Computed values

We ran CCSD(T)//ωB97X-D3(BJ) on the unimolecular decomposition of RuOBr$_2$(g) to RuBr$_2$(g) and O(g) (remark: not checked against measurements; some of this molecule's thresholds have a large triples correction; a ground state's spin is unsure; spin-contaminated) and found that its bond dissociation energy D_0 is 4.45 eV.
We ran B2GP-PLYP-D3(BJ)//ωB97X-D3(BJ) on the unimolecular decomposition of GeH$_2$FCl(g) to GeH$_2$Cl(g) and F(g) (remark: not checked against measurements) and found that its bond dissociation energy D_0 is 5.38 eV.
We ran PBE0-D3(BJ)//ωB97X-D3(BJ) on the reaction FeCl(CO)$_4$(g) → FeCl(CO)$_3$(g) + CO(g) (remark: not checked against measurements; a ground state's spin is unsure) and found that its bond dissociation energy D_0 is 1.04 eV.
When the gas-phase dissociation MoCp(CO) → Mo(CO) + Cp is calculated with r2SCAN-D4//ωB97X-D3(BJ) (remark: not checked against measurements; a ground state's spin is unsure), the bond dissociation energy D_0 is 3.84 eV.
We ran r2SCAN-D4//ωB97X-D3(BJ) on the gas-phase dissociation AlMe2(CF3) → AlMe2 + CF3 (remark: not checked against measurements) and found that its bond dissociation energy D_0 is 3.26 eV.
When the gas-phase dissociation InCl(NMe2) → In(NMe2) + Cl is calculated with r2SCAN-D4//ωB97X-D3(BJ) (remark: not checked against measurements), the bond dissociation energy D_0 is 2.64 eV.
When the unimolecular decomposition of MoOBr$_3$(g) to MoOBr$_2$(g) and Br(g) is calculated with ωB97M-V//ωB97X-D3(BJ) (remark: not checked against measurements), the bond dissociation energy D_0 is 2.54 eV.
We ran ωB97M-V//ωB97X-D3(BJ) on the gas-phase dissociation EtPO3H2 → PO(OH)2 + C2H5 (parent molecule: ethylphosphonic acid) (remark: not checked against measurements) and found that its bond dissociation energy D_0 is 3.90 eV.